Simulation summary

Compound; Symmetry; System; Method; Remark; Effective mass of electrons [m_e]
Cs4TiGeCl12; No. 166; at a pressure of 2 GPa; DFT-PBE; doubtful; 1.69
hexagonal InGaO3; P63/mmc; at 1.5 GPa; DFT (r2SCAN); -; 0.22
lead scandium tantalate; No. 123; -; DFT (r2SCAN); doubtful; 0.47
Bi2OSeTe; No. 160; -; DFT (LDA); -; 0.20
Ge4SSe2Te; No. 6; -; DFT (LDA); doubtful; 0.22
Cs2PbSnI6; No. 83; -3.6% biaxial strain in (001), no Poisson relaxation; DFT-PBE; -; 0.11
ZnSnO3; R32; started as R32; DFT-PBEsol; -; 0.18
MoSeTe; No. 187; (0001) plane strained biaxially by +1.5%; PBE+D3(BJ); -; 0.68